Calculated properties

In₂LaMg₃ (Immm) | r2SCAN meta-GGA | theoretical Eg 0.00 eV
Al₅SiSr₅ (P6̄m2) | r2SCAN meta-GGA | modulus of rigidity (G) 23.3 GPa | elastic modulus (E) 58.4 GPa | Poisson coefficient 0.25 | density 3.25 g cm⁻³ | B 39.5 GPa | universal anisotropy index (5G_V/GR + KV/KR − 6) 0.02
AsMgNa (P4/nmm) | r2SCAN meta-GGA | density of states effective mass for electrons 0.17 mₑ | conduction band effective density of states Nc at 300 K 1.8e+18 cm^-3 | CB1–CB2 separation 0.44 eV | hole eff. mass 0.67 mₑ | hole density-of-states effective mass 3.3 mₑ | valence band effective density of states Nv at 300 K 1.5e+20 cm^-3
Te₈V₅ (C2/m) | r²SCAN+rVV10 | mean Bader charge on vanadium atoms 1.14 e | mean Bader charge on tellurium atoms -0.71 e